DFT results

| Crystal | Symmetry | Case | Theory | Remark | Effective mass of electrons [m0] | experiment |
|---|---|---|---|---|---|---|
| HgGa₂Se₄ | C2 | - | PBE | - | 0.12 | - |
| GeSb₂Se₂Te₂ | R3m | ultrathin sheet, number of layers: 1 | WC | - | 0.10 | - |
| ordered W₀.₅Mo₀.₅SSe | Pm | - | LDA (VWN) | doubtful | 0.58 | - |
| β-GaS | P6₃/mmc | ultrathin sheet, thickness of 3 layers | PBE+D3 | doubtful | 0.20 | - |
| HfSn₂S₂Se₄ | Cm | - | PBE+rVV10L | - | 1.17 | - |
| Cs₃SbAsI₉ | P3m1 | - | PBEsol | - | 0.22 | - |
| ordered Sn₀.₅Ge₀.₅Se₂ | - | ultrathin sheet | PBE+D3(BJ) | doubtful: the gap is so narrow that the bands may be inverted | 0.35 | - |
| ordered Mg₀.₆Zn₀.₄O | C2/m | - | LDA | - | 0.29 | - |
| Mg₂ZnCd₃O₆ | Cm | - | PBEsol | - | 0.16 | - |
| PbF₄ | I4/mmm | - | r2SCAN+rVV10 | - | 0.66 | - |
| Hf₂SnS₂Se₄ | Cm | - | r2SCAN+D3(BJ) | doubtful | 0.62 | - |
| GaAl₅SbAs₅ | Pm | - | mBJ | - | 0.18 | - |
| ScAl₃Ga₄O₁₂ | R3 | - | PBEsol | - | 0.34 | - |
| ordered Sn₀.₂₅Si₀.₇₅O₂ | Immm | - | r2SCAN | - | 0.36 | - |
| rhombohedral MoS₂ | - | - | PBEsol | - | 0.60 | MoS2 (P63/mmc): electron mass 0.85 m_e (approximate, electron-doped surface layer, density of order 1e13 cm-2, ARPES) |
| Mg6AsP3 | R-3m | - | PBE | - | 0.30 | - |
| ordered SnS₁.₄Se₀.₆ | Cm | - | optB88-vdW | doubtful | 0.44 | - |
| ordered Hf₀.₂₅Zr₀.₇₅Se₂ | P3̄m1 | ultrathin sheet, thickness of 3 layers | rev-vdW-DF2 | doubtful: the gap is so narrow that the bands may be inverted | 0.34 | - |
| Mn₂SO₃ | Pmc2₁ | - | PBEsol | doubtful: the gap is so narrow that the bands may be inverted | 0.48 | - |
| ordered Sr₂Hf₀.₅Zr₀.₅O₄ | P2/m | - | PBE | - | 0.62 | - |
| Sb2Se3 | Pnma | sheet, 2 layers | PBE+D3(BJ) | - | 0.19 | - |
| ordered Mg₀.₂₅Cd₀.₇₅Se₀.₅Te₀.₁₂₅S₀.₃₇₅ | Cm | - | PBEsol | - | 0.11 | - |
| Ba₃Zr₂SnO₉ | P3̄m1 | - | PBEsol | - | 0.76 | - |
| Si2GeO6 | C2 | - | PBEsol | - | 0.52 | - |